Simulation summary

1. the reaction RuH(PF3)* → Ru(PF3)* + H* on Ru(0001): RPBE//rev-vdW-DF2 (remark: a bond is so stretched that an adsorbate may be little more than its pieces; a ligand is bound by another atom than usual) barrier height from the adsorbed reactant to the transition state 0.22 eV
2. elementary step HCOOH* → COOH* + H* on Cl-covered Mo(110) with 5.3 preadsorbed Cl atoms per nm², 1.12 nm² cell: r2SCAN+rVV10//rev-vdW-DF2 (remark: the same calculation in rev-vdW-DF2 missed its lab check on clean surfaces' barriers; the layer rearranges into a higher form than its reference, and a lower one may exist; the barrier may be too high, as the path starts above the reactants' lowest state) barrier height from the adsorbed reactant to the transition state 0.29 eV